At the PBEsol level, tetragonal Ga3BAs4 [P-4m2] (using the Ga3BP4 cell parameters) (remark: without LO-TO splitting) shows an ω_max(Γ) of 635 cm-1.
At the MS-PBEl level, tetragonal Cr-Cu compound Cr3Cu2 [I4/mmm] (4 GPa) (remark: doubtful) shows a density of states N(E) averaged over approximately E_F ± 0.2 eV of 0.404 states/eV per atom, a spin polarization around the Fermi energy of 24.59 % and a largest atomic spin magnetic moment of 2.721 μ_B.
According to r2SCAN+D3(BJ)-ATM, tetragonal beryllium zinc oxide (BeZn3O4) [I-42m] has a theoretical energy band gap of 2.15 eV.
Experiment gives unstrained ZnSe (cubic, F-43m) a band gap of 2.67 eV (300 K). According to HSE06, rhombohedral zinc(II) selenide [R3m] ((0001) in-plane biaxial strain of -1%) has a theoretical energy band gap of 2.39 eV.
According to HSE06+D3(BJ), tetragonal ordered Si0.5Ge0.5S2 [I4_1/a] has a heat of formation of -0.66 eV/atom.
At the PBEsol level, monoclinic Zn4SeS2Te [Cm] (remark: doubtful) shows a total (electronic + ionic) dielectric constant of 10.2.
According to HSE06, cubic vanadium iridium germanide (V6IrGe) [Pm-3] has a Poisson's ratio (Hill) of 0.301, a polycrystalline longitudinal elastic wave velocity v_l of 6.529 km s⁻¹, a speed of sound (shear waves, polycrystal) of 3.485 km s⁻¹ and an elastic Debye temperature θ_D of 490.7 K.
At the PBEsol level, orthorhombic Mg2Ni4As3P [Amm2] shows a mean atomic volume of 14.7 A^3/atom.
At the r2SCAN level, monoclinic ZrSnS2Se2 [Pm] (6 GPa) shows a density of states N(E) averaged over approximately E_F ± 0.2 eV of 0.085 states/eV per atom.
Measurements on Co0.6Ni0.4 (alloy, Fm-3m) find a saturation moment per atom of 1.33 μB. According to TM, rhombohedral Ni-Co compound Ni2Co3 [R-3m] has a net spin moment of 1.27 μB/atom.
At the PET-OMAD-S (machine-learned potential) level, orthorhombic magnesium cadmium zinc selenide (Mg2Cd3ZnSe6) [C222] shows a minimum optical phonon frequency ω_min at the Γ point (imaginary modes negative) of 42.42 cm-1, a lattice thermal conductivity (κ_xx + κ_yy + κ_zz)/3 at 300 K of 4.517 W m-1 K-1 and an isotropic average of the lattice thermal conductivity tensor at 300 K in the absence of isotopic disorder of 4.603 W m-1 K-1.
According to r2SCAN, tetragonal Hf-Ir-Ga compound HfIr2Ga [I4/mmm] has a minimum optical phonon frequency ω_min at the Γ point (imaginary modes negative) of 122.2 cm-1.
According to PBEsol, tetragonal barium strontium bismuth fluoride (BaSrBiF) [P4/nmm] (remark: without LO-TO splitting) has an ω_max(Γ) of 199 cm-1.
At the PBEsol+DMFT level, tetragonal Mn-Fe-Ga compound MnFeGa2 [P4/mmm] shows a maximum long-time d-shell magnetic moment in the paramagnetic phase of 2.568 μ_B and a highest instantaneous on-site magnetic moment of the d electrons of 2.967 μ_B.
At the r2SCAN level, trigonal Ba3SSe2 [P-3m1] shows a crystal density of 4.700 g/cm³, a ⟨d_NN⟩ of 3.273 Å, an a of 4.645 Å, a lattice constant c of 11.38 Å and a ⟨d⟩ from the Ba site to its 6 NNs of 3.285 Å.
At the LDA level, monoclinic ordered HfSi0.25Ge0.75 [Pm] shows a density of states N(E) averaged over approximately E_F ± 0.4 eV of 0.286 states/eV per atom.
According to LDA, La2Ni8SiGe [Immm] has a density of states N(E) averaged over approximately E_F ± 0.4 eV of 0.631 states/eV per atom.
According to PET-OMAD-S (machine-learned potential), Hg2SiSeS3 [P1] has a minimum optical phonon frequency ω_min at the Γ point (imaginary modes negative) of 39.20 cm-1.
At the r2SCAN level, rhombohedral sodium lutetium sulfide [R-3m] ((0001) in-plane biaxial strain of -3%) shows a theoretical E_g (direct) of 3.343 eV.
At the HSE06 level, rhombohedral Cs-K-Au-Bi compound CsK2Au3Bi2 [R-3m] shows a highest Gamma-point phonon wavenumber of the calculated cell of 158.3 cm-1.
According to PET-OMAD-S (machine-learned potential), CdPbSn2Te4 [P2/m] (remark: without LO-TO splitting) has an ω_max(Γ) of 119 cm-1.
At the HSE06 level, monoclinic Sn2Ge2S3Se [Cm] (+2% biaxial strain parallel to (001), zero out-of-plane strain) shows a theoretical energy band gap of 0.41 eV.
At the Stillinger-Weber (force field) level, Cd2Hg2ZnS5 [I-4m2] (-1.5% biaxial strain in the (001) plane, other dimensions held) shows a minimum optical phonon frequency ω_min at the Γ point (imaginary modes negative) of 47.68 cm-1.
According to r2SCAN, monoclinic Sn2Ge2Se3Te [Pm] (under uniaxial strain of +1.5% in the [010] direction) has a theoretical E_g (direct) of 0.752 eV.
According to WC, BaZnAl3 [I4mm] has a density of states N(E) averaged over approximately E_F ± 0.2 eV of 0.345 states/eV per atom.
According to r2SCAN, tetragonal indium bismuth antimonide (In2BiSb) [P4mm] (remark: doubtful: it relaxed to a cell whose proportions differ from the given one's by over 8%) has a mean atomic volume of 30.9 A^3/atom.
At the PET-OMAD-S (machine-learned potential) level, tetragonal CGe2Si5 [I-42m] shows a mean atomic volume of 17.5 A^3/atom.
According to PBEsol, monoclinic InScGe2O7 [C2] (using the YScGe2O7 cell parameters) has a total (electronic + ionic) dielectric constant of 14.2.
At the HSE06 level, tetragonal strontium lead selenide (Sr3PbSe4) [P4/mmm] ((001) in-plane biaxial strain of -1%) shows a theoretical E_g (direct) of 1.706 eV.
According to r2SCAN, orthorhombic zirconium vanadium oxide (ZrV2O4) [Imma] (using the TiV2O4 cell parameters) has a minimum optical phonon frequency ω_min at the Γ point (imaginary modes negative) of 71.86 cm-1.
According to r2SCAN, monoclinic Cs2Cd2SSe2 [C2/m] has a minimum optical phonon frequency ω_min at the Γ point (imaginary modes negative) of 30.60 cm-1.
According to r2SCAN, trigonal platinum nickel silicide (PtNiSi) [P3m1] (uniaxially strained by +3.6% along [1-100], zero transverse strain) has a ⟨d_NN⟩ of 2.334 Å, a shortest Pt nearest-neighbour distance of 2.395 Å and a first-shell Pt bond distance (max.) of 2.867 Å.